[DFT-r2SCAN] SrSi2 (strontium silicide) [R-3m]: total energy with respect to the I41/amd structure = 7.99 meV per atom
[SCAN] YVO4 (yttrium vanadium oxide) [Cmcm] (remark: doubtful: it includes the strain energy of another functional's geometry): total energy with respect to the I41/amd structure = 98.00 meV per atom